Computed values

HSE06-D3(BJ) on r2SCAN+rVV10 geometries gives one HCl molecule on free-standing monolayer 1H-MoS2 with a hole of one ring (three Mo and three S columns) (remark: r2SCAN+rVV10 missed its lab check on the few such cases measured; the empty sheet may be in a higher spin state; one such state, which may not be the lowest) a ΔE for dissociative chemisorption from the free gas of -2.83 eV.
rev-vdW-DF2 on r2SCAN+rVV10 geometries predicts that one O2 molecule on suspended graphene containing a single-ring six-atom hole (remark: r2SCAN+rVV10 missed its lab check on the few such cases measured; one such state, which may not be the lowest) has a ΔE for dissociative chemisorption from the free gas of -9.82 eV.
r2SCAN+rVV10 predicts that one argon atom on suspended monolayer 1H-WSe2 with a single top-side selenium vacancy (remark: r2SCAN+rVV10 missed its lab check on the few such cases measured; new bonds form within the sheet; an electronic state is unsure) has a ΔE (in-pore well, vs. free gas) of 2.64 eV.
rev-vdW-DF2 on r2SCAN+rVV10 geometries gives one neon atom on suspended monolayer 1H-MoSe2 with a single top-side selenium vacancy (remark: r2SCAN+rVV10 missed its lab check on the few such cases measured; bonds of the sheet break open; new bonds form within the sheet; partly strain, at r2SCAN+rVV10's lattice constant) an energy at the translocation transition state relative to the isolated gas species and membrane of 6.30 eV, a permeation barrier measured from the upper-side physisorbed state of 6.36 eV and a barrier height from the potential well within the aperture to the top of the permeation energy profile of 3.95 eV.